Tl2MgSiSe4 (I-42m, tetragonal), As_Se, site fraction 1/16
functional: DFT-r2SCAN
unit-cell parameter a: 8.113 Å
lattice parameter c: 6.538 Å
⟨d⟩ from the doped site to its 2 NNs: 2.528 Å
relative change in volume per atom: -0.440 %